Computed values

| compound | symmetry | theory | result |
|---|---|---|---|
| SrCaAsI | #160 | r2SCAN+rVV10 | electron mass (in the ab plane) 0.43 m_e; electron mass (along c) 0.45 m_e |
| Ba₃Ta₂Se₉ | #14 | r2SCAN+rVV10 | electron mass (along b) 0.86 m_e; electron mass (at 22° from a) 1.3 m_e; electron mass (at 6° from [101]) 2.1 m_e |